With r2SCAN meta-GGA, we obtain for a Zn atom (bonded to 4 O; 3.29 Å from the defect) at interstitial H (charge -1; as H on metal; nearest metals In at 1.9 Å, Zn at 2.1 Å, Ga at 2.1 Å, Zn at 2.3 Å and In at 3.1 Å) in amorphous InGaZnO4 (remark: such values missed their lab check; a learned potential made the glass; usually not the lowest form at this charge) a quadrupole coupling C_Q of ⁶⁷Zn of -31.6 MHz and a field-gradient asymmetry η of 0.87.